{"formula": "diamond cubic Si", "case": "defect pair of a Cr interstitial defect and a Zn substitutional (Cr(i)–Zn(Si)), charge -1, spin 5/2, about C3v symmetry, nucleus: Si with 4 Si at 2.36 to 2.41 Å and 1 Cr at 2.77 Å, 2.77 Å from the atom with the most spin, mean of 3 alike", "xc": "DD-PBE0 on HSE06 geometries", "remark": "the isotropic part lacks core polarization", "²⁹Si isotropic hyperfine coupling constant [MHz]": 2.63, "²⁹Si anisotropic hyperfine parameter b (with A∥ = a + 2b) [MHz]": -1.34}